Simulation summary

- Co2PdPt5 [I4/mmm], +2.4% uniaxial strain along [001]: r2SCAN+rVV10 net magnetic moment μ 0.77 μ_B/atom
- SrNiSn₃ [I4mm]: MACE-MPA-0 (machine-learned potential) heat of formation -0.44 eV atom⁻¹
- NbCdBr₄ [C2/m], with the lattice vectors of NbCdI₄: DFT-LDA calculated bandgap energy 0.00 eV
- Rh₃Al [P4/mbm]: GGA-PBEsol DOS within ~0.4 eV of E_F 0.855 states/eV per atom
- Hf₃Fe₂Ni [P4/mmm], uniaxial strain ε = +3% along [100]: GGA-PBEsol (remark: without LO-TO splitting) highest optical phonon frequency at Γ 221 cm⁻¹
- NaAg3ZrSe4 [P-43m]: r²SCAN lowest Γ-point phonon frequency excluding acoustic modes (imaginary reported as negative) 34.16 cm⁻¹, average electronic part of the relative permittivity 5.223, zero-frequency electronic refractive index (directional average) 2.285, refractive index difference n_e − n_o 0.000
- LuAu₄In [Cmmm]: r2SCAN+SOC heat of formation -0.57 eV atom⁻¹
- BaZn₄Ge₂Si [P4/mmm]: SevenNet-l3i5 (machine-learned potential) (remark: without LO-TO splitting) highest optical phonon frequency at Γ 213 cm⁻¹
- ordered ZnTe₀.₇₅Se₀.₂₅ [Amm2]: BEEF-vdW harmonic mean of the directional hole effective masses 0.265 m_0
- NbPt₂S₂Se₄ [P3m1]: rVV10 elastic tensor component C33 37.62 GPa, elastic tensor component C44 17.38 GPa, ν_VRH 0.264
- Pb₃GeS₃Se [Pmmm]: PET-OMAD-S (machine-learned potential) bulk elastic modulus 56 GPa
- ThOsH₆ [R3̄m], biaxial ε_∥ = +2%, (101̄0) plane: GGA-PBEsol (remark: without LO-TO splitting) highest optical phonon frequency at Γ 2037 cm⁻¹